Calculated properties

formula & space group & case & method & remark & surface formation energy [J/m2] \\
\hline
K2CuTaSe4 & Fddd & (011) surface & r2SCAN & - & 0.15 \\
rhombohedral HgGa$_{4}$P$_{4}$Se (0001) surface & R3m & - & r2SCAN+rVV10 & may be polar & 0.91 \\
orthorhombic Sr$_{3}$Rh$_{2}$Sb$_{3}$ (001) surface & Cmcm & - & r2SCAN+rVV10 & - & 0.69 \\
cubic HfRhCu$_{2}$ (111) surface & F$\bar{4}$3m & - & r2SCAN+rVV10 & perhaps lowered by a distortion & 2.10 \\
beta-Mn$_{3}$Al$_{9}$Si (10$\bar{1}$0) surface & - & - & r2SCAN & - & 1.38 \\
hexagonal Nb$_{2}$Fe$_{3}$Al (10$\bar{1}$1) surface & P6$_{3}$/mmc & - & r2SCAN & - & 2.63 \\
monoclinic Y$_{6}$GaSe$_{5}$ (11$\bar{1}$) surface & C2/m & - & r2SCAN & - & 0.92 \\
Ni3In2O8 & C2/m & (201) surface & r2SCAN & - & 1.15 \\
Ag₂HgSSnTe₃(111̄) surface & Cm & - & r2SCAN+rVV10 & - & 0.40 \\
tetragonal CuCd$_{2}$GaS$_{4}$ (101) surface & I$\bar{4}$2m & - & r2SCAN & - & 0.52 \\
Sr2SiO4 & Pnma & (210) surface & r2SCAN & - & 0.91 \\
tetragonal LaRuGe (001) surface & P4/nmm & - & r2SCAN & - & 0.42 \\
In7GaP8 & F-43m & (311) surface & r2SCAN+rVV10 & - & 1.02 \\
rocksalt GaN (311) surface & Fm$\bar{3}$m & - & r2SCAN & - & 1.36 \\
tetragonal CuNi$_{2}$O$_{4}$ (103) surface & I4$_{1}$/amd & - & r2SCAN & - & 1.26 \\
orthorhombic Ba$_{2}$La$_{2}$Se$_{5}$ (201) surface & Cmce & - & r2SCAN+rVV10 & - & 0.72 \\